DFT results

Σ = 5 (310) boundary in tungsten containing oxygen in interstitial void 1 / DFT-r2SCAN / segregation energy per defect -3.58 eV / boundary energy -1.22 J/m² / excess volume 0.582 Å / specific resistance 2.319 fΩ m²
C-segregated Σ3(111) Mo GB (2-fold cell, interstitial site 1) / r2SCAN (VASP, on a learned potential's structure, cutoff ev: 450, mesh ang: 32, semicore: True) / segregation energy per defect -2.39 eV
a Σ3(112) grain boundary in Rh with Cl in hole 1 and Cl in hole 3 / DFT-r2SCAN / segregation energy per defect -1.94 eV / boundary energy -2.57 J/m² / excess volume 2.19 Å
a Σ5(210) grain boundary in Cu, second form, with C in hole 2 and O for its roomy atom / r2SCAN (our DFT code, on a learned potential's structure, coarse mesh) / segregation energy per defect -0.87 eV / boundary energy 0.11 J/m²
Σ11(332) GB in Mo with interstitial S at site 2 / HSE06 (our DFT code, on a learned potential's structure, mesh ang: 32) / segregation energy per defect -2.83 eV
Σ3(112) GB in W with P segregated to the small-volume substitutional site / r2SCAN (VASP, on a learned potential's structure, cutoff ev: 450, mesh ang: 32, semicore: True) / segregation energy per defect -0.9 eV / boundary energy -0.32 J/m²
Σ11(113) GB in Co with substitutional Si at the compressed site / r2SCAN (our DFT code, mesh ang: 32) / segregation energy per defect 0.17 eV / boundary energy 0.84 J/m²
a Σ27(115) grain boundary in Cu, second form, with S in hole 3 / DFT-r2SCAN / segregation energy per defect -0.49 eV / boundary energy 0.34 J/m² / excess volume 1.14 Å / specific resistance 0.663 fΩ m²